Computed values

| compound | case | theory | remark | result |
|---|---|---|---|---|
| amorphous Ga-Zn oxide (Ga:Zn = 2:1) | hydroxyl's O at interstitial H (charge -1; with two electrons trapped on metals) | LAK ΔSCF on r²SCAN geometries | a learned potential made the glass; some sites may ionize in a larger cell; some sites aren't minima in HSE06; most sites include a lasting rearrangement of the glass | 1σ scatter in ΔEB(O 1s) over 34 sites 0.51 eV |
| amorphous In-Ga-Zn oxide (In:Ga:Zn = 5:1:6) | O atom (of those within 4 Å) whose 1s level changes most at an O vacancy (charge +2) | HSE06 ΔSCF on r²SCAN geometries | not checked against measurements; a learned potential made the glass; some sites aren't minima in HSE06; some sites include a lasting rearrangement of the glass | 1σ scatter in ΔEB(O 1s) over 28 sites 0.47 eV |